amorphous InGaZnO4 of low density (4.75 g/cm³), O atom (bonded to 2 In, 1 Ga and 1 Zn; 2.50 Å from the defect) at an O vacancy (charge +2; the missing O was bonded to 1 In, 1 Ga and 2 Zn; nearest metals Zn at 2.0 Å, Ga at 2.1 Å, Zn at 2.1 Å, In at 2.9 Å and Zn at 3.1 Å) | HSE06 on r²SCAN geometries (remark: such values missed their lab check; a learned potential made the glass; the sign means little, as η is near 1) | quadrupole coupling C_Q of ¹⁷O: 1.68 MHz